## TiV5 (Cmmm, orthorhombic)
HSE06 results
remark: doubtful: it includes the strain energy of another functional's geometry
heat of formation: 0.1 eV/atom

## YScCu2O4(11-20) surface (P-3m1, trigonal), 6.7 Å thin film
HSE06 results
calculated VBM–CBM gap: 3.4 eV

## Na3N (Pm-3m, cubic), P_N, sublattice concentration 1/8
revTPSS results
density of states within about 0.4 eV of the Fermi energy: 0.594 states/eV per atom

## Cr2CuAgSbS6 (C2, monoclinic)
PBEsol results
cell volume per atom: 21 Å³ per atom

## Ag2TeI4(100) surface (I4/m, tetragonal), 8.0 Å thin film
LDA results
electron affinity (EA): 4.9 eV

## MoGeO2 (R-3m, rhombohedral)
PBEsol results
cell volume per atom: 12 Å³ per atom

## V2CoPd (P4/mmm), Cd substituting for Pd, 1 in 8
PBEsol results
substitutional energy: 1.2 eV

## W3VS5Se3 (P3m1, trigonal), neutral H_i, relative to the pure elements, supercell of 36 atoms
r2SCAN+D3(BJ) results
E_form: 0.1 eV

## Ta5Mo(100) surface (C2/m, monoclinic), 9.8 Å thin film
r²SCAN results
surface energy: 2.8 J/m^2

## Mo2SSeTe2 (Cm, monoclinic), ultrathin sheet, 3L
rVV10 results
calculated VBM–CBM gap: 0.7 eV

## Cs2PbGe2Te4 (C2/m)
SevenNet-l3i5 (machine-learned potential) results
bulk modulus K: 19 GPa

## CaNiAl (Pbcm, orthorhombic)
PBEsol results
density of states within about 0.4 eV of the Fermi energy: 0.531 states/eV per atom
shear modulus (VRH average): 32.71 GPa
Young's modulus (Voigt–Reuss–Hill average): 84.41 GPa
Poisson's ratio νH in the Hill approximation: 0.290
isotropic aggregate VP: 5.449 km s⁻¹
transverse elastic wave velocity in the polycrystal: 2.963 km s⁻¹

## Au5Cu4Al (P4/mmm, tetragonal), Cd_Au (next to 2 Au and 8 Cu), sublattice concentration 1/20
PBEsol results
substitutional energy: 0.0 eV

## Fe2Co2PtNi(10-10) surface (P-3m1, trigonal), 14.0 Å thin film
WC results
remark: doubtful: it includes the strain energy of another functional's geometry
surface energy: 2.4 J/m^2

## Sr2OTe(100) surface (Cmcm, orthorhombic), 10.6 Å thin film
PBEsol results
ionization potential (IP): 3.6 eV

## Sr3Mg2In9 (C2/m, monoclinic), Si_In (8-fold site), sublattice concentration 1/18
rev-vdW-DF2 results
density of states within about 0.4 eV of the Fermi energy: 0.395 states/eV per atom